{"compound": "Ba3Cr2O8", "space_group": "R-3m", "method": "Meep, on r2SCAN with the gap of HSE06", "wire-grid extinction ratio at 193 nm [dB]": 10.4, "wire-grid transmittance at 193 nm [%]": 54}
{"compound": "bismuth indium telluride BiIn2Te3", "space_group": "P-3m1", "method": "Meep, on r2SCAN+rVV10", "wire-grid extinction ratio at 193 nm [dB]": 12.8, "wire-grid transmittance at 193 nm [%]": 26}
{"compound": "LaAg4Ga2 intermetallic", "space_group": "Cmmm", "method": "Meep, on r2SCAN", "wire-grid extinction ratio at 193 nm [dB]": 9.8, "wire-grid transmittance at 193 nm [%]": 25}
{"compound": "brannerite-type CuV2O6", "space_group": "C2/m", "method": "Meep, on r2SCAN with the gap of HSE06", "wire-grid extinction ratio at 193 nm [dB]": 33.8, "wire-grid transmittance at 193 nm [%]": 26}
{"compound": "melilite-type Sr2ZnSi2O7", "method": "Meep, on r2SCAN with the gap of HSE06", "wire-grid extinction ratio at 193 nm [dB]": 0.4, "wire-grid transmittance at 193 nm [%]": 94}